Simulation summary

* Ge13C (I-4m2): mBEEF density of electronic states g(E) within roughly 0.4 eV on either side of the Fermi level 0.066 states/eV per atom
* orthorhombic In3Ni3Rh3ScY2 (Imm2): rev-vdW-DF2 density of electronic states g(E) within roughly 0.4 eV on either side of the Fermi level 0.662 states/eV per atom
* rock-salt zirconium monoxide: HISS+SOC density of electronic states g(E) within roughly 0.4 eV on either side of the Fermi level 0.349 states/eV per atom, max. Γ phonon freq. (computed cell) 445.0 cm-1
* monoclinic TaHf3S6Te2 (C2/m): M11-L density of electronic states g(E) within roughly 0.4 eV on either side of the Fermi level 0.399 states/eV per atom
* tetragonal GaTlLa4Mg2N2 (I4/mmm): LDA density of electronic states g(E) within roughly 0.4 eV on either side of the Fermi level 0.528 states/eV per atom
* orthorhombic In3CuLa (Fmm2): LDA density of electronic states g(E) within roughly 0.4 eV on either side of the Fermi level 0.328 states/eV per atom
* monoclinic PbSnGe10 (Cm): SOGGA density of electronic states g(E) within roughly 0.4 eV on either side of the Fermi level 0.117 states/eV per atom, ΔH_mix relative to SnGe5 (P3m1) and PbGe5 (P3m1) 1.212 meV atom⁻¹
* monoclinic PtSnHf2Se8 (P2/m), uniaxial [100] strain of +1.2%: rVV10 density of electronic states g(E) within roughly 0.4 eV on either side of the Fermi level 0.284 states/eV per atom, strain energy 0.738 meV atom⁻¹, tension-positive uniaxial stress 0.826 GPa
* cubic GaCoMnTa (F-43m): LDA density of electronic states g(E) within roughly 0.4 eV on either side of the Fermi level 0.544 states/eV per atom
* monoclinic Ru2NbTi (C2/m): revTPSS density of electronic states g(E) within roughly 0.4 eV on either side of the Fermi level 1.127 states/eV per atom
* orthorhombic TaZrSi2 (Pmc2_1): TM density of electronic states g(E) within roughly 0.4 eV on either side of the Fermi level 0.440 states/eV per atom
* Pd3PtAg2Ga2 (I4mm): r2SCAN density of electronic states g(E) within roughly 0.4 eV on either side of the Fermi level 0.271 states/eV per atom, max. Γ phonon freq. (computed cell) 222.4 cm-1, ΔH_mix relative to Pt2AgGa (P4/mmm) and Pd2AgGa (P4/mmm) -5.691 meV atom⁻¹